Computed values

DFT (PBEsol) run on Y2ZnCo3 (space group R-3m) finished: bulk modulus K = 114 GPa
PET-MAD-S 1.6 (machine-learned potential) run on Zn3AuCa2 (space group R-3m) finished: bulk modulus K = 59 GPa
hybrid DFT (HSE06) run on NiPtCaSi2 (space group I-4m2) finished: bulk modulus K = 118 GPa
hybrid DFT (HSE06) run on InSc2N (space group R-3m) finished: bulk modulus K = 110 GPa